crystal, system, functional, remark, result
interstitial B in a stack of orthorhombic Hf0.5Zr0.5O2 between TiN(111) electrodes with 5.6 more O per nm², "1.6 Å from the electrode's outer plane at interface 1, 6.3×10¹³ per cm²", LAK, one site in one model; the defect moves or rebonds away from this site, "number of electrons the electrode gains from the defect, from Bader analysis -0.28; q_B(B), the net Bader charge -1.15 e"
"SiO₂(0001) (α-quartz, 9.7 geminal silanols per nm² as prepared) after adsorption of HF to a coverage of 5.6 per nm²", "removal of one surface atom as H2O(g), 1.44 nm² surface cell", RPBE//r2SCAN+rVV10, not checked against measurements; an upper bound, "lowest removal energy found among the sites, with any ligands supplied by the surface 0.31 eV"